SrBeSi (P6_3/mmc, hexagonal) by r2SCAN → r2SCAN resistivity of a square wire of width 8 nm at 300 K 71.8 μΩ-cm
Li2Ti2ON2 (R3m, rhombohedral) by r2SCAN → density 4.11 g/cm3, formation energy with respect to competing phases 160 meV atom⁻¹, crystal binding energy relative to isolated atoms 5.36 eV/atom, density of states at the Fermi energy 0.29 per eV per atom
Sr2Pd2Cd (Immm, orthorhombic) by PBEsol → logarithmic average phonon frequency ω_log 10.1 meV, λ⟨ω²⟩ 27 meV²
Ir3Te4 (C2/m, monoclinic) by r2SCAN+rVV10 → formation energy from the elements -0.19 eV/atom
ZrSCl (Pmmn, orthorhombic), pair: Cl S by PET-MAD, in a cluster expansion on structures that the potential relaxed and DFT didn't → antisite fraction at 1000 K from an MLIP-based cluster expansion 0.0 %, cluster-expansion ordering energy based on a machine-learned interatomic potential 221 meV atom⁻¹
Ti3Sn4Ge2F24 (C2) by rev-vdW-DF2, at 0 K, by one route → P_s 39.2 μC/cm2
KTa(PO4)2 (C2/c), temperature: 300 by Boltzmann equation in r2SCAN → r2SCAN direction-averaged lattice thermal conductivity κ_L at 300 K 0.95 W/(m·K), 300 K lattice thermal conductivity (LTC) in the lowest-κ direction from r2SCAN Boltzmann transport calculations 0.49 W/(m·K), max-to-min anisotropy ratio of the phonon thermal conductivity at 300 K from r²SCAN BTE calculations 2.59, average relative linewidth ⟨Γ/ω⟩ at 300 K from the r2SCAN phonon Boltzmann equation 6.7 %, proportion of κ_L due to wave-like phonon tunnelling at 300 K (Boltzmann equation, r2SCAN) 33 %
LaAlH6 (R-3m, rhombohedral), temperature: 600, doping: 21 by scattering in proportion to the density of states in r2SCAN with spin-orbit coupling → thermopower at 600 K for electron doping of 10²¹ cm⁻³ in the DOS scattering model -46 μV/K, thermoelectric power for 10²¹ holes/cm³ at 600 K assuming a relaxation time inversely proportional to the density of states 79 μV/K